[HSE06] Y2Pd3CuGa4 (P-4m2), neutral Pd vacancy (5-fold site), 30-atom cell, from the pure elements (remark: doubtful: it includes the strain energy of another functional's geometry): defect formation energy = 1.87 eV
[LDA] monoclinic FeTi5N6 (C2/m), Fe_{Ti}× center (site 3 of 3), 36-atom cell, from the pure elements (remark: not the ground state; doubtful: it includes the strain energy of another functional's geometry): defect formation energy = 4.40 eV
[MS1] NbW3 (Fm-3m), neutral Nb-on-W antisite (next to 4 Nb and 4 W), 32-atom cell, W-rich (remark: doubtful: it includes the strain energy of another functional's geometry): defect formation energy = 0.23 eV
[optB88-vdW] PdAu2Al6 (C2/m), neutral Al vacancy (next to 6 Al, 2 Au and 2 Pd), 45-atom cell, from the pure elements (remark: doubtful: it includes the strain energy of another functional's geometry): defect formation energy = 1.86 eV
[PBEsol] orthorhombic ordered Sn0.2Ge0.6Si0.2 (Imm2), V_{Si}× center (site 1 of 2), 30-atom cell, from the pure elements: defect formation energy = 2.57 eV
[PBEsol] Na (Im-3m), neutral Na vacancy, 32-atom cell, from the pure elements: defect formation energy = 0.36 eV; vs expt.: Na (bcc, Im-3m): vacancy formation energy 0.4 eV (approximate, may include vacancy clusters)
[PBEsol] cubic VCsN2 (Fd-3m), Cs_{i}× center, 32-atom cell, from the pure elements: defect formation energy = 5.01 eV
[r2SCAN] rhombohedral VTi3Te6 (R-3), Te_{Ti}× center (7-fold site), 30-atom cell, from the pure elements: defect formation energy = 3.92 eV
[HSE06] PtHf3S8, V_{S}× center (site 4 of 4) in a sheet, 36-atom cell, from the pure elements (remark: doubtful: it includes the strain energy of another functional's geometry): defect formation energy = 1.76 eV
[PBEsol] tetragonal AgNaF4 (I4/mcm), O_{i}× center, 24-atom cell, from the pure elements: defect formation energy = 1.92 eV
[r²SCAN+SOC] Sc9Ga3O2 (P-3m1), neutral Ga vacancy (site 2 of 2), 28-atom cell, from the pure elements (remark: doubtful: it includes the strain energy of another functional's geometry): defect formation energy = 3.20 eV
[HSE06] Mg2Ni3Si (R-3m), neutral Mg vacancy, 24-atom cell, from the pure elements (remark: doubtful: it includes the strain energy of another functional's geometry): defect formation energy = 2.18 eV
[SevenNet-l3i5 (machine-learned potential)] orthorhombic MoTiV2S8 (Pmm2), Vac_{S}× center (next to 2 Ti and 1 V), 24-atom cell, from the pure elements (remark: doubtful: it includes the strain energy of another functional's geometry): defect formation energy = 1.42 eV
[MACE-MPA-0 (machine-learned potential)] trigonal ZnPtSc (P31m), C_{i}× center, 27-atom cell, from the pure elements: defect formation energy = 1.43 eV
[SOGGA11] Pt3Pd13 (Amm2), neutral Pd vacancy (site 6 of 7), 32-atom cell, Pt-rich (remark: doubtful: it includes the strain energy of another functional's geometry): defect formation energy = 0.98 eV
[r2SCAN] tetragonal AgMg2BaGe (I4mm), V_{Ge}× center, 25-atom cell, from the pure elements: defect formation energy = 1.97 eV
[r²SCAN+SOC] trigonal NbTi5CN5 (P3m1), V_{Ti}× center (site 5 of 5), 48-atom cell, from the pure elements (remark: doubtful: it includes the strain energy of another functional's geometry): defect formation energy = 3.04 eV
[HSE06] monoclinic PtSnZrS6 (Cm), V_{Sn}× center, 36-atom cell, from the pure elements (remark: doubtful: it includes the strain energy of another functional's geometry): defect formation energy = 3.88 eV
[HSE06] triclinic Sn4Si4C5Ge3 (P1), Si_{C}× center (site 3 of 5), 32-atom cell, from the pure elements (remark: doubtful: it includes the strain energy of another functional's geometry): defect formation energy = -0.78 eV
[rVV10] Hf3Zr2S9Se (P3m1), neutral S vacancy (site 2 of 9), 45-atom cell, from the pure elements: defect formation energy = 3.57 eV
[PBEsol+D3] In4Al3As6Sb (Cm), neutral In vacancy (site 1 of 4), 42-atom cell, from the pure elements (remark: doubtful: it includes the strain energy of another functional's geometry): defect formation energy = 3.38 eV
[SevenNet-l3i5 (machine-learned potential)] trigonal NiFeAs (P31m), H_{i}× center, 27-atom cell, from the pure elements (remark: not the ground state): defect formation energy = 0.40 eV
[MS1] tetragonal ordered Cd0.5Hg0.5Se (I-42d), Cd_{i}× center, 32-atom cell, from the pure elements (remark: doubtful: it includes the strain energy of another functional's geometry): defect formation energy = 1.11 eV
[PET-OMat-S (machine-learned potential)] trigonal ScRbGeCl6 (P312), V_{Cl}× center, 27-atom cell, from the pure elements: defect formation energy = 3.41 eV
[HSE06] Zr2Pd9Cu (P4/mmm), neutral Zr vacancy, 24-atom cell, from the pure elements (remark: doubtful: it includes the strain energy of another functional's geometry): defect formation energy = 5.73 eV
[r2SCAN] rhombohedral ZnAg2La (R-3m), Ag_{Zn}× center, 32-atom cell, from the pure elements: defect formation energy = 0.13 eV
[PET-OMAD-S (machine-learned potential)] trigonal Ti2CN (P3m1), V_{Ti}× center (site 5 of 6), 48-atom cell, from the pure elements: defect formation energy = 5.91 eV
[PBEsol] rhombohedral AlFeF6 (R-3), V_{Al}× center, 32-atom cell, from the pure elements: defect formation energy = 11.30 eV
[r2SCAN] monoclinic magnesium metavanadate (MgV2O6) (C2/m), Vac_{Mg}× center, 54-atom cell, from the pure elements: defect formation energy = 10.24 eV
[r2SCAN] orthorhombic Co2ZrHf2Si3 (Cmcm), V_{Si}× center (next to 2 Co, 4 Hf and 3 Zr), 48-atom cell, from the pure elements: defect formation energy = 4.13 eV
[r²SCAN+rVV10] TiMnRuSi (F-43m), neutral Ru-on-Ti antisite, 32-atom cell, from the pure elements: defect formation energy = 1.98 eV
[PBEsol] tetragonal PtCo2Rh (P4/mmm), H_{i}× center, 32-atom cell, from the pure elements: defect formation energy = 0.14 eV